Calculated properties

Q: What does DFT-r2SCAN give for NaBaAg [Cmcm]?
A: The r2SCAN square-wire resistivity ρ (w = 8 nm, T = 300 K, any SOC correction included) is 50.1 micro-ohm cm, the electron Drude lifetime τ_D at T = 300 K from r2SCAN, with spin–orbit correction if any is 12.5 fs, the r2SCAN Ziman electron-phonon resistivity at 77 K, SOC-corrected where applicable is 8.57 micro-ohm cm, the plasma energy ħω_p calculated with r2SCAN, including any SOC shift is 3.22 eV, the r2SCAN phonon-limited temperature coefficient of resistivity α at 300 K with any correction for spin-orbit coupling is 0.339 % per K and the resistivity along the most resistive direction divided by that along the least resistive (r²SCAN, any spin-orbit correction included) is 1.36.

Task: estimate the r²SCAN+rVV10 result for monoclinic CsFeAlH₆(010) surface [C2/m] (treated as non-magnetic).
Answer: ionization potential (IP) 4.26 eV

Task: estimate the HSE06+D3 result for rhombohedral SbSiSe₃ [R3̄].
Answer: mean atomic volume 24.8 Å^3/atom

Q: What does DFT-HSE06 give for tetragonal SnSi₄Se₆S₄ [I4̄]?
A: The calculated band-gap energy is 2.86 eV.